Within HSE06 on r2SCAN geometries, an O atom (bonded to 2 In and 1 Ga; 3.07 Å from the defect) at an O vacancy (charge +2; the missing O was bonded to 1 In, 2 Ga and 1 Zn; nearest metals Ga at 2.2 Å, Ga at 2.2 Å, In at 2.3 Å, Zn at 2.7 Å and In at 3.3 Å) in amorphous InGaZnO4 (remark: such values missed their lab check; a learned potential made the glass) is found to have a ¹⁷O quadrupolar coupling constant C_Q of 2.97 MHz.